Computed values

With r2SCAN, we obtain for a neutral Ba vacancy in BaRu2BP [I4mm] (25-atom cell, from the pure elements) an energy of formation of 3.36 eV.
Calculations on a neutral Rhᵢ center in Ba₆RhSb₂ (barium rhodium antimonide) [P31m] (27 atoms per supercell, pure elements as reference) with SOGGA (remark: doubtful: it includes the strain energy of another functional's geometry) yield an energy of formation of -0.43 eV.
With MS-PBEl, we obtain for a neutral Liᵢ center in Sr₂SiS₄ [Ama2] (28 atoms per supercell, pure elements as reference) (remark: doubtful: it includes the strain energy of another functional's geometry) an energy of formation of 0.60 eV.
With r²SCAN+rVV10, we obtain for a neutral Rh vacancy in FeRhNi2 [P4/mmm] (32-atom cell, from the pure elements) (remark: doubtful: it includes the strain energy of another functional's geometry) an energy of formation of 2.39 eV.
Calculations on a neutral Si vacancy (next to 5 Si, 2 Ti, 2 W and 1 Zr) in ZrTiW2Si8 [C222] (24-atom cell, from the pure elements) with PET-MAD-S 1.6 (machine-learned potential) yield an energy of formation of 1.20 eV.
Calculations on a neutral V_Ag center in intermetallic Au₅Ag₄ [I4/mmm] (27-atom cell, Au-rich growth conditions) with PET-MAD-S 1.6 (machine-learned potential) yield an energy of formation of 0.68 eV.
With r2SCAN, we obtain for a neutral Cu interstitial in SnGe2Si5 [P-42m] (32-atom cell, from the pure elements) an energy of formation of 1.69 eV.
Calculations on a neutral Ta_Pd center in Ta₂PdSe₆ (tantalum palladium selenide) [C2/m] (45 atoms per supercell, pure elements as reference) with r²SCAN-L (remark: doubtful: it includes the strain energy of another functional's geometry) yield an energy of formation of 0.72 eV.
With r²SCAN+D4, we obtain for a neutral V_Br center (site 3 of 3) in Sr₄BiBr₅ (strontium bismuth bromide) [C2/m] (30 atoms per supercell, pure elements as reference) (remark: doubtful: it includes the strain energy of another functional's geometry) an energy of formation of 4.56 eV.
With MACE-MPA-0 (machine-learned potential), we obtain for a neutral Hᵢ center in La₂TiIr₄Ge₃ (lanthanum titanium iridium germanide) [P4̄m2] (30 atoms per supercell, pure elements as reference) an energy of formation of -0.39 eV.
Calculations on a neutral V_Ag center (site 1 of 5) in intermetallic Ag₅Cu₄ [I4mm] (36-atom cell, Ag-rich growth conditions) with r2SCAN yield an energy of formation of 0.77 eV.
Calculations on a neutral As_Se center in La₄As₃Se [P2/c] (32 atoms per supercell, pure elements as reference) with r²SCAN+D4 yield an energy of formation of 1.12 eV.